| Formula | System | Functional | Remark | Result |
|---|---|---|---|---|
| bare Mo(110) | Zn atom (in CH3Zn; bonded to C, and to 3 Mo of the surface) of reacted ZnMe2 (split into CH3Zn (on Mo) and CH3 (on Mo)), coverage 0.89 per nm² | r2SCAN on r2SCAN+rVV10 geometries | other products may be lower | ground-state Bader charge of Zn 0.25 e; Bader charge on Zn in the core-hole state, including the charge of the hole 0.40 e; number of electrons gained by the adsorbate on core-hole formation from Bader analysis, which overestimates the charge transfer 0.88 |
| the reaction (CH3)3CNH2* → CH3C(CH2)(CH3)NH2* + H* on Ru(0001) precovered with 3.1 Me-amd per nm² | 1.59 nm² cell, Me-amd: N,N'-dimethylacetamidinate | rev-vdW-DF2 | this method missed its lab check on clean surfaces' barriers; it binds differently on the clean surface; the clean surface's cell may differ in width | ΔE$_{a}$,app (covered − clean), with gas-phase reference states 1.63 eV |
| Rh(100) with adsorbed CH2CF2 | - | optB88-vdW//rev-vdW-DF2 | the same calculation in rev-vdW-DF2 missed its lab check on binding energies | harmonic Gibbs free energy of adsorption at 10 Pa and 200 °C -0.17 eV; harmonic Gibbs free energy of adsorption at 10 Pa and 300 °C 0.08 eV; harmonic Gibbs free energy of adsorption at 10 Pa and 400 °C 0.33 eV |
| 3.12 cat.% Al + 3.12 cat.% Sc co-doped tetragonal Hf$_{0.5}$Zr$_{0.5}$O$_{2}$ (P42/nmc) with compensating O vacancies on 1.56% of O sites | zero pressure, one Hf$_{15}$Zr$_{15}$AlScO$_{63}$ SQS | DFT-LDA | the same calculation in r2SCAN+rVV10 missed its lab check | energy referenced to the polar Pca21 structure 8.7 meV per formula unit |